DFT results

rVV10 run on monoclinic CoC2N2S2 (C2/m, no. 12), neutral C on the S site, 28-atom supercell finished: net spin magnetisation per cell = 4 μB, maximum site-projected spin moment = 1.272 μB
DFT (PBEsol) run on Ge3Si3N8 (C2), In substituting for Si (site 2 of 2), 1 in 6 finished: net spin magnetisation per cell = 0.999 μB, maximum site-projected spin moment = 0.125 μB
DFT (PBEsol) run on tetragonal Ti3SiO8 (P-4m2, no. 115), H atom occupying an O lattice site (next to 2 Ti), 1/16 substitution finished: net spin magnetisation per cell = 1 μB, maximum site-projected spin moment = 0.274 μB
LAK run on monoclinic Cd3Ga2SnO8 (Cm, no. 8), N atom occupying an O lattice site (site 4 of 8), N doping level: 6.25% (remark: doubtful: the cell isn't fully relaxed) finished: net spin magnetisation per cell = 1 μB, maximum site-projected spin moment = 0.545 μB